r²SCAN predicts that MoAlZnS₄ in Imm2 has a largest atomic moment of 1.39 μB, a magnetisation of 0.00 T and a lead of parallel spins over the best other order of -233 meV per magnetic atom.
r2SCAN+rVV10 predicts that Ba3Mn2As2Te2 in I4/mmm has a largest atomic moment of 3.94 μB, a magnetisation of 0.00 T and a lead of parallel spins over the best other order of -445 meV per magnetic atom.
r²SCAN gives Li7O2 in I4/mmm (remark: the magnetic order is undecided) a largest atomic moment of 0.07 μB, a magnetisation of 0.08 T and a size of the spin polarisation at Fermi level of 9 %.
r²SCAN predicts that CaIr3 in P-3m1 (remark: the magnetic order is undecided) has a largest atomic moment of 0.28 μB, a magnetisation of 0.00 T, a size of the spin polarisation at Fermi level of 0.00 % and a lead of parallel spins over the best other order of -1 meV per magnetic atom.
r²SCAN gives SrMn3HfN5 in R3m (remark: the magnetic order is undecided) a largest atomic moment of 3.12 μB, a magnetisation of 0.00 T and a size of the spin polarisation at Fermi level of 0.00 %.
r²SCAN gives Ir₃Fe₂B in P6₃/mmc a largest atomic moment of 3.11 μB, a magnetisation of 0.00 T, a size of the spin polarisation at Fermi level of 0.00 % and a lead of parallel spins over the best other order of -107 meV per magnetic atom.
r²SCAN gives FeOs₂Si in Fm3̄m a largest atomic moment of 3.19 μB, a magnetisation of 0.91 T, a size of the spin polarisation at Fermi level of 81 % and a lead of parallel spins over the best other order of 18.6 meV per magnetic atom.
r2SCAN+U+rVV10 gives CoInTeO5 in P-1 a largest atomic moment of 2.61 μB, a magnetisation of 0.00 T and a lead of parallel spins over the best other order of -3 meV per magnetic atom.
r2SCAN+U predicts that MoNb₃O₈ in Cm has a largest atomic moment of 1.60 μB, a magnetisation of 0.00 T and a lead of parallel spins over the best other order of -41 meV per magnetic atom.
r²SCAN gives YCoC in Cmcm a largest atomic moment of 1.09 μB, a magnetisation of 0.29 T, a size of the spin polarisation at Fermi level of 29 % and a lead of parallel spins over the best other order of 29.8 meV per magnetic atom.
r2SCAN+rVV10 gives VPt2Sb3 in R-3c a largest atomic moment of 2.03 μB, a magnetisation of 0.00 T, a size of the spin polarisation at Fermi level of 0.00 % and a lead of parallel spins over the best other order of -21 meV per magnetic atom.
r²SCAN gives NbV2Pd9 in I4/mmm a largest atomic moment of 1.70 μB, a magnetisation of 0.00 T, a size of the spin polarisation at Fermi level of 0.00 % and a lead of parallel spins over the best other order of -72 meV per magnetic atom.
r2SCAN+U predicts that VCuF₄ in P2₁ has a largest atomic moment of 1.70 μB, a magnetisation of 0.30 T and a lead of parallel spins over the best other order of 11 meV per magnetic atom.
r2SCAN+rVV10 predicts that Rh₅As₂ in Cmcm (remark: the magnetic order is undecided) has a largest atomic moment of 0.20 μB, a magnetisation of 0.01 T, a size of the spin polarisation at Fermi level of 2 % and a lead of parallel spins over the best other order of 0.0 meV per magnetic atom.
r²SCAN predicts that ZrSc₂ in Cmcm (remark: the magnetic order is undecided) has a largest atomic moment of 0.25 μB, a magnetisation of 0.10 T, a size of the spin polarisation at Fermi level of 32 % and a lead of parallel spins over the best other order of -0.1 meV per magnetic atom.
r2SCAN+U+rVV10 predicts that V₂SnO₅ in Pmmn has a largest atomic moment of 0.71 μB, a magnetisation of 0.00 T and a lead of parallel spins over the best other order of -7 meV per magnetic atom.
HSE gives CaCuCoF7 in C2/c a largest atomic moment of 3.12 μB, a magnetisation of 0.00 T and a lead of parallel spins over the best other order of -19 meV per magnetic atom.
Measurements on Fe5Gd (P6/mmm) find a saturation magnetisation of 0.691 T (CaCu5 type, 0 K). r²SCAN gives CaCu5-type Fe₅Gd a largest atomic moment of 7.41 μB, a magnetisation of 0.65 T, a size of the spin polarisation at Fermi level of 62 % and a lead of parallel spins over the best other order of -92 meV per magnetic atom.
r2SCAN+U gives V₂IrO₅ in Pmn2₁ (remark: the magnetic order is undecided) a largest atomic moment of 0.86 μB, a magnetisation of 0.29 T, a size of the spin polarisation at Fermi level of 14 % and a lead of parallel spins over the best other order of 0.0 meV per magnetic atom.
r2SCAN+U predicts that CrAl₂Cu₃O₆ in C2/m has a largest atomic moment of 2.41 μB, a magnetisation of 0.00 T and a lead of parallel spins over the best other order of -28 meV per magnetic atom.
r²SCAN gives ZrAg₃Cs₂F₁₂ in C2 a largest atomic moment of 0.50 μB, a magnetisation of 0.00 T and a lead of parallel spins over the best other order of -61 meV per magnetic atom.
GGA-PBEsol predicts that MgNi6Ga in P4/mmm has a largest atomic moment of 0.38 μB, a magnetisation of 0.26 T, a size of the spin polarisation at Fermi level of 58 % and a lead of parallel spins over the best other order of 12 meV per magnetic atom.
r2SCAN+rVV10 gives Ce2Co3P2N2 in Cmcm (remark: the magnetic order is undecided) a largest atomic moment of 1.80 μB, a magnetisation of 0.32 T, a size of the spin polarisation at Fermi level of 32 % and a lead of parallel spins over the best other order of 0.0 meV per magnetic atom.
r2SCAN+U gives Ti₅O₈ in R3 (remark: the magnetic order is undecided) a largest atomic moment of 0.68 μB, a magnetisation of 0.00 T and a lead of parallel spins over the best other order of -3 meV per magnetic atom.